[CCSD(T)//ωB97X-D3(BJ)] gas-phase dissociation SiHMe → SiH + CH3 (remark: not checked against measurements): BDE at 0 K = 3.10 eV
[r2SCAN-D4//ωB97X-D3(BJ)] gas-phase dissociation AlH2(iBu) → AlH2 + iBu (remark: not checked against measurements): BDE at 0 K = 3.01 eV
[ωB97M-V//ωB97X-D3(BJ)] gas-phase dissociation RhCp(py) → Rh(py) + Cp, py: pyridine (remark: not checked against measurements): BDE at 0 K = 3.65 eV
[PBE0-D3(BJ)//ωB97X-D3(BJ)] dissociation of CHF2CN into CHFCN and F in the gas phase, parent molecule: difluoroacetonitrile (remark: not checked against measurements): BDE at 0 K = 4.35 eV
[r2SCAN-D4//ωB97X-D3(BJ)] gas-phase dissociation InBr3(SMe2) → InBr2(SMe2) + Br (remark: not checked against measurements): BDE at 0 K = 3.38 eV
[ωB97M-V//ωB97X-D3(BJ)] the gas-phase dissociation WH2Cl → WHCl + H (remark: not checked against measurements): BDE at 0 K = 2.98 eV
[B2GP-PLYP-D3(BJ)//ωB97X-D3(BJ)] dissociation of SO2(OH) into SO(OH) and O in the gas phase (remark: not checked against measurements): BDE at 0 K = 3.68 eV
[CCSD(T)//ωB97X-D3(BJ)] gas-phase dissociation BCl(OEt) → BCl + OEt (remark: not checked against measurements; a structure keeps a stray imaginary mode): BDE at 0 K = 4.03 eV
[ωB97M-V//ωB97X-D3(BJ)] the gas-phase dissociation ScCl2 → ScCl + Cl (remark: not checked against measurements; a ground state's spin is unsure; spin-contaminated): BDE at 0 K = 4.97 eV
[PBE0-D3(BJ)//ωB97X-D3(BJ)] the gas-phase dissociation SiCl(SH) → SiCl + SH (remark: not checked against measurements): BDE at 0 K = 3.63 eV
[PBE0-D3(BJ)//ωB97X-D3(BJ)] dissociation of CHF2CF2 into C2HF3 and F in the gas phase, parent molecule: 1,1,2,2-tetrafluoroethyl radical (remark: not checked against measurements): BDE at 0 K = 2.61 eV
[r2SCAN-D4//ωB97X-D3(BJ)] gas-phase dissociation HfCl2(NMe2)2 → HfCl(NMe2)2 + Cl (remark: not checked against measurements): BDE at 0 K = 5.46 eV
[CCSD(T)//ωB97X-D3(BJ)] the gas-phase dissociation As(NMe2) → As + NMe2 (remark: not checked against measurements; a ground state's spin is unsure): BDE at 0 K = 2.10 eV
[CCSD(T)//ωB97X-D3(BJ)] the gas-phase dissociation PhOMe → Ph + OCH3, parent molecule: anisole (remark: not checked against measurements): BDE at 0 K = 4.33 eV
[PBE0-D3(BJ)//ωB97X-D3(BJ)] gas-phase dissociation In(CH2Ph)Cl2 → InCl2 + CH2Ph (remark: not checked against measurements): BDE at 0 K = 2.04 eV
[B2GP-PLYP-D3(BJ)//ωB97X-D3(BJ)] gas-phase Co(CO)2(NO)(OH2) fragmentation yielding Co(CO)2(NO) and H2O (remark: not checked against measurements): BDE at 0 K = 0.56 eV
[CCSD(T)//ωB97X-D3(BJ)] gas-phase dissociation SiMe2(OH)2 → SiMe2(OH) + OH (remark: not checked against measurements): BDE at 0 K = 5.78 eV
[ωB97M-V//ωB97X-D3(BJ)] gas-phase dissociation CrCp2 → CrCp + Cp (remark: not checked against measurements): BDE at 0 K = 3.82 eV
[B2GP-PLYP-D3(BJ)//ωB97X-D3(BJ)] gas-phase dissociation AsH2Me → AsHMe + H (remark: not checked against measurements): BDE at 0 K = 3.00 eV
[CCSD(T)//ωB97X-D3(BJ)] gas-phase dissociation SiMe(OMe)3 → Si(OMe)3 + CH3 (remark: not checked against measurements): BDE at 0 K = 4.16 eV
[ωB97M-V//ωB97X-D3(BJ)] the gas-phase dissociation Pt(CO) → Pt + CO (remark: not checked against measurements; includes a large, rough spin-orbit shift; a ground state's spin is unsure): BDE at 0 K = 2.53 eV
[r2SCAN-D4//ωB97X-D3(BJ)] gas-phase dissociation AlH2(SMe) → AlH2 + SMe (remark: not checked against measurements): BDE at 0 K = 3.73 eV
[PBE0-D3(BJ)//ωB97X-D3(BJ)] the gas-phase dissociation tmeda → CH3NCH2CH2N(CH3)2 + CH3, parent molecule: tetramethylethylenediamine (remark: not checked against measurements): BDE at 0 K = 3.12 eV
[r2SCAN-D4//ωB97X-D3(BJ)] gas-phase dissociation Al(allyl)Me2 → AlMe2 + allyl (remark: not checked against measurements): BDE at 0 K = 2.68 eV